DFT results

Calculations on a 2D form of MoWTe<sub>3</sub>S with GGA-PBE yield a mixing energy relative to isostructural WMoTe<sub>4</sub> and WMoS<sub>4</sub> sheets of 28.55 meV atom⁻¹.